Calculated properties

r²SCAN predicts that a (001)-oriented MgLa3Al surface [Cmcm] (5.4 Å slab) has an average nearest-neighbour interatomic distance of 3.180 Å, a height difference between the highest and lowest nuclei in the film of 2.977 Å and a minimum atomic pair distance r_min of 2.857 Å.
GGA-PBEsol gives a (100)-oriented ZrPdAg surface [I4mm] (8.7 Å slab) a WF of 4.06 eV.
GGA-PBEsol gives the (010) surface of IrSnTe4 [C2/m] (4.1 Å film) an average nearest-neighbour interatomic distance of 2.590 Å, a height difference between the highest and lowest nuclei in the film of 2.519 Å and a minimum atomic pair distance r_min of 2.517 Å.
HSE gives Rh7Ni2 [P-31m] a calculated bandgap energy of 0.00 eV.
mBEEF predicts that Li2UN2 [P-3m1] has a calculated bandgap energy of 0.00 eV.
r²SCAN predicts that a Zr substitutional on Ca in CaPd2Sb [Pnma] (1 of 8 replaced) has a substitution energy E_sub of 0.90 eV.
r²SCAN gives KMnF3 [Pnma] (remark: not the ground state; doubtful: two programs disagree under PBEsol) a calculated widest band gap in the vicinity of the Fermi level of 2.154 eV and a calculated HOMO-LUMO gap of 2.154 eV.
HISS gives a (10-10)-oriented GaF3 surface [R-3c] (7.2 Å slab) an electron affinity of 4.53 eV.
r²SCAN predicts that Ag2SnSiTe4 [Fmm2] has a cell length a of 8.488 Å, a lattice parameter b of 10.15 Å and a cell length c of 11.89 Å.
PET-OMAD-S (machine-learned potential) gives Zn2Sn2PBi3 [C2] a bulk modulus K of 44 GPa.
r²SCAN gives a (11-20)-oriented AgZnGa surface [P3m1] (7.3 Å slab) a surface energy σ of 0.76 J/m^2.
GGA-PBEsol predicts that ZrTiPd2 [P4/mmm] has a bulk modulus K of 157 GPa.
SCAN predicts that a F substitutional on O in Sr3MgO [Pm-3m] (1 of 8 replaced) has a D(E) averaged from about 0.4 eV below to about 0.4 eV above E_F of 0.668 states/eV per atom.
HSE predicts that a (010)-oriented ordered Cd0.6Hg0.4S surface [Imm2] (10.3 Å slab) has a calculated bandgap energy of 2.17 eV.
GGA-PBEsol predicts that Hf4Zr8AgAu3 [I4/mmm] has a D(E) averaged from about 0.4 eV below to about 0.4 eV above E_F of 0.828 states/eV per atom and an alloy formation enthalpy from the P4/mmm parent compounds HfZr2Ag and HfZr2Au of -1.246 meV atom⁻¹.
GGA-PBEsol predicts that an O substitutional on S in In2S2Te [I41md] (1 of 12 replaced) has a substitution energy E_sub of -1.30 eV.
LDA (VWN) predicts that a (100)-oriented RuNiCuAl2 surface [I4mm] (4.4 Å slab) (remark: doubtful: it includes the strain energy of another functional's geometry) has a surface energy σ of 2.75 J/m^2.
SCAN+rVV10 predicts that a neutral Ga vacancy (next to 1 As and 3 Sb) in Ga4AlAs2Sb3 [Cm] (30-atom cell, μ_i = μ_i(pure element)) (remark: doubtful: it includes the strain energy of another functional's geometry) has an E_form of 2.50 eV.
TM gives a (001)-oriented ScIrAl2 surface [Cmcm] (7.0 Å slab) (remark: doubtful: it includes the strain energy of another functional's geometry) a surface energy σ of 1.95 J/m^2.
r²SCAN predicts that AgSn5 [Cmmm] has a volume of 25.6 Å³/atom.
r²SCAN predicts that Hf8ZrTi3N4 [C2/m] has an E_f of -1.04 eV/atom.
r²SCAN predicts that a (001)-oriented SnGe2 surface [I41/amd] (18.0 Å film with H-terminated surfaces) has a calculated direct gap E_g,dir of 0.185 eV.
r2SCAN+SOC gives a Pb substitutional on In in InAu5Sb2 [P21/m] (1 of 4 replaced) (remark: doubtful: it includes the strain energy of another functional's geometry) a substitution energy E_sub of 0.21 eV.
r2SCAN+rVV10 gives the (110) surface of FeNi5 [P4/mmm] (3.5 Å film) a magnetic moment of 1.15 μB/atom.